Computed values

Sr$_{2}$Ca$_{2}$Bi$_{2}$Se (space group I4/mmm, no. 139) | r2SCAN + SOC (remark: The undoped crystal's own electrons and holes change the coefficient by 10 μV/K or more up to 10¹⁸ per cm³ at 900 K, and the second set's often at heavier doping and lower temperature too. Those values hang on the gap, and on giving electrons and holes the same relaxation time. r2SCAN usually makes a gap too narrow. HSE06 gives these bands a gap of 0.48 eV) | undoped carriers of each sign (300 K): 4e+13 per cm³ | undoped carriers of each sign (600 K): 5.1e+16 per cm³ | undoped carriers of each sign (900 K): 8.7e+17 per cm³
Nb$_{2}$NiRuSn$_{2}$ (space group I$\bar{4}$2d, no. 122), at 600 kelvin | r2SCAN | lattice thermal conductivity within one 100 nm grain (a): 4.7 W/(m K) | lattice thermal conductivity within one 100 nm grain (b): 4.7 W/(m K) | lattice thermal conductivity within one 100 nm grain (c): 4.2 W/(m K)
TiCoAs (space group Pnma), electrons | r2SCAN + SOC (remark: The undoped crystal's own electrons and holes change the coefficient by 10 μV/K or more up to 10²⁰ per cm³ at 300 K, up to 10²¹ at 600 K and up to 10²¹ at 900 K, and the second set's often at heavier doping and lower temperature too. Those values hang on the overlap, and on giving electrons and holes the same relaxation time. r2SCAN can close a real gap. HSE06 gives these bands no gap) | highest power factor over relaxation time (300 K): 4.5 ×10¹⁰ W/(m K² s) | highest power factor over relaxation time (600 K): 6.7 ×10¹⁰ W/(m K² s) | highest power factor over relaxation time (900 K): 4.0 ×10¹⁰ W/(m K² s)
YNbO2(SeO3)2 (space group Cmce) | r2SCAN (remark: has imaginary modes) | electronic permittivity: 4.12 | refractive index: 2.03 | birefringence: 0.250 | reflectance below the gap: 0.115 | electronic polarisability: 19.8 Å³ per formula unit | highest polar longitudinal frequency: 858 cm-1
HfZrO$_{4}$ (space group P2$_{1}$, no. 4) | r2SCAN | strongest infrared line: 394 cm-1 | strongest infrared line's intensity: 1193 km/mol | total infrared intensity: 6882 km/mol | highest polar longitudinal frequency: 790 cm-1
Zr2Ni2AlBi (space group I-42d) | r2SCAN + SOC (remark: The undoped crystal's own electrons and holes change the coefficient by 10 μV/K or more up to 10¹⁹ per cm³ at 600 K and up to 10²⁰ at 900 K, and the second set's often at heavier doping and lower temperature too. Those values, of which some even have their sign reversed, hang on the gap, and on giving electrons and holes the same relaxation time. HSE06 gives these bands a gap of 0.68 eV) | undoped Seebeck coefficient with scattering by density of states (600 K): -579 μV/K | undoped Seebeck coefficient with scattering by density of states (900 K): -411 μV/K
Er$_{3}$Cu$_{4}$Si$_{4}$ (space group Immm, no. 71) | r2SCAN | rms displacement along one axis at 298 K (Er): 0.068 Å | rms displacement along one axis at 298 K (Cu): 0.089 Å | rms displacement along one axis at 298 K (Si): 0.073 Å
ordered Ga$_{0.75}$Al$_{0.25}$N (space group P$\bar{4}$3m, no. 215) | r2SCAN | band gap's slope at 300 K (by vibrations at a fixed lattice): -0.31 meV/K | band gap's zero point shift (by vibrations at a fixed lattice): -230 meV | band gap's shift at 300 K (by vibrations at a fixed lattice): -279 meV